Task: estimate the r2SCAN molecular dynamics result for one impact of a neutral 50 eV Ar atom on clean Si₀.₅Ge₀.₅(100) with the p(2×2) buckled-dimer reconstruction (incident at 30° from the normal, on a line that passes 1.60 Å from Ge 1.5 Å below the top and 0.75 Å from Ge 2.9 Å below the top, slab at 0 K, depths below the host's highest atom, negative above it) (remark: one trajectory, not a mean).
Answer: nearest-neighbor distance of the projectile at t = 0.8 fs 3.80 Å, nearest-neighbor distance of the projectile at t = 5 fs 3.39 Å, nearest-neighbor distance of the projectile at t = 9.2 fs 3.07 Å, nearest-neighbor distance of the projectile at t = 13.4 fs 2.70 Å, nearest-neighbor distance of the projectile at t = 17.7 fs 2.22 Å and nearest-neighbor distance of the projectile at t = 22 fs 1.88 Å

Q: What does r2SCAN molecular dynamics give for one impact of a neutral 5 eV H atom on structurally rearranged amorphous Si₃N₄ surface bearing NH₂ and NH groups (incident normal to the surface, aimed at a point 0.1 Å from the highest Si atom, on a line 0.60 Å from H 0.7 Å above the top and 0.66 Å from N at the top, slab at 0 K, depths below the host's highest atom, with negative values above it) (remark: one trajectory, not a mean; a learned potential made the glass)?
A: The nearest-neighbor distance of the projectile at t = 0.3 fs is 2.82 Å, the nearest-neighbor distance of the projectile at t = 2.3 fs is 2.21 Å, the nearest-neighbor distance of the projectile at t = 4.4 fs is 1.61 Å, the nearest-neighbor distance of the projectile at t = 6.4 fs is 1.07 Å, the nearest-neighbor distance of the projectile at t = 8.5 fs is 0.82 Å and the nearest-neighbor distance of the projectile at t = 8.9 fs is 0.84 Å.

Q: What does r2SCAN molecular dynamics give for one impact of a neutral 25 eV Ar atom on Si(100)-(2×1):H (one H per dimer atom) after exchange of 6.8 H per nm² for Cl (0° off-normal, 0 K slab, initial line of flight 1.95 Å from Cl (1.9 Å above z = 0) and 1.23 Å from Si (2.5 Å below), depth z positive into the slab from the outermost host atom) (remark: one trajectory, not a mean)?
A: The nearest-neighbor distance of the projectile at t = 39.2 fs is 2.56 Å, the nearest-neighbor distance of the projectile at t = 45.9 fs is 2.77 Å, the nearest-neighbor distance of the projectile at t = 66.5 fs is 1.70 Å, the nearest-neighbor distance of the projectile at t = 118.3 fs is 2.88 Å, the nearest-neighbor distance of the projectile at t = 328.3 fs is 2.54 Å and the nearest-neighbor distance of the projectile at t = 487.3 fs is 3.06 Å.

Task: estimate the r2SCAN molecular dynamics result for one impact of a neutral 75 eV Ar atom on bare Ru(0001) (incident along the normal, aimed at a point 0.1 Å from the highest Ru atom, on a line that passes 0.10 Å from Ru at the top and 1.48 Å from Ru 2.0 Å below the top, slab at 0 K, depths below the host's highest atom, negative above it) (remark: one trajectory, not a mean).
Answer: nearest-neighbor distance of the projectile at t = 22.7 fs 1.79 Å, nearest-neighbor distance of the projectile at t = 29.4 fs 2.97 Å, nearest-neighbor distance of the projectile at t = 36.4 fs 3.29 Å, nearest-neighbor distance of the projectile at t = 43.3 fs 3.70 Å and nearest-neighbor distance of the projectile at t = 50.2 fs 4.16 Å

Q: What does r2SCAN molecular dynamics give for one impact of a neutral 25 eV Xe atom on bare TiN(100) surface (normal incidence, aim offset 0.1 Å from the highest Ti atom, miss distances 0.10 Å from Ti at 0.2 Å depth and 0.10 Å from N at 2.2 Å depth, slab 0 K, depth below the host's highest atom, negative above) (remark: one trajectory, not a mean)?
A: The nearest-neighbor distance of the projectile at t = 1.3 fs is 4.65 Å, the nearest-neighbor distance of the projectile at t = 11.6 fs is 4.03 Å, the nearest-neighbor distance of the projectile at t = 22.3 fs is 3.37 Å, the nearest-neighbor distance of the projectile at t = 33 fs is 2.72 Å, the nearest-neighbor distance of the projectile at t = 44.1 fs is 2.11 Å and the nearest-neighbor distance of the projectile at t = 51.8 fs is 1.93 Å.

Q: What does r2SCAN molecular dynamics give for one impact of a neutral 25 eV Ar atom on adsorbate-free buckled-dimer Ge(100)-p(2×2) surface (0° incidence, line of flight 1.00 Å from Ge located 1.6 Å under the top and 1.57 Å from Ge located 3.0 Å under the top, surface temperature 0 K, depths relative to the host's highest atom, below positive) (remark: one trajectory, not a mean)?
A: The nearest-neighbor distance of the projectile at t = 1.2 fs is 3.90 Å, the nearest-neighbor distance of the projectile at t = 7.1 fs is 3.48 Å, the nearest-neighbor distance of the projectile at t = 13 fs is 2.98 Å, the nearest-neighbor distance of the projectile at t = 19 fs is 2.50 Å, the nearest-neighbor distance of the projectile at t = 25.4 fs is 1.97 Å and the nearest-neighbor distance of the projectile at t = 32.9 fs is 1.69 Å.

Task: estimate the r2SCAN molecular dynamics result for one impact of a neutral 25 eV Kr atom on molybdenum (110) with 0.5 monolayer of adsorbed oxygen in threefold hollow sites, forming a (2×1) superstructure (normal incidence, aimed 0.1 Å from the highest Mo atom, on a line passing 1.77 Å from O 1.1 Å above the top and 1.78 Å from O 1.1 Å above the top, slab at 0 K, depth measured below the host's highest atom, negative above it) (remark: one trajectory, not a mean).
Answer: nearest-neighbor distance of the projectile at t = 1.3 fs 3.66 Å, nearest-neighbor distance of the projectile at t = 9.8 fs 3.11 Å, nearest-neighbor distance of the projectile at t = 18.4 fs 2.62 Å, nearest-neighbor distance of the projectile at t = 27.3 fs 2.26 Å, nearest-neighbor distance of the projectile at t = 37.4 fs 1.81 Å and nearest-neighbor distance of the projectile at t = 40 fs 1.75 Å

Q: What does r2SCAN molecular dynamics give for one impact of a neutral 50 eV Ar atom on SiO₂ α-quartz (0001) surface with 9.7 geminal SiOH per square nanometre after addition of 2.8 HCl per square nanometre (incident along the normal, on a line that passes 1.88 Å from Cl 2.1 Å above the top and 0.48 Å from H 0.6 Å above the top, slab at 0 K, depths below the host's highest atom, negative above it) (remark: one trajectory, not a mean)?
A: The nearest-neighbor distance of the projectile at t = 26.5 fs is 1.57 Å, the nearest-neighbor distance of the projectile at t = 29.8 fs is 1.50 Å, the nearest-neighbor distance of the projectile at t = 52.6 fs is 1.81 Å, the nearest-neighbor distance of the projectile at t = 130.4 fs is 2.54 Å, the nearest-neighbor distance of the projectile at t = 243.5 fs is 3.10 Å and the nearest-neighbor distance of the projectile at t = 314.6 fs is 3.62 Å.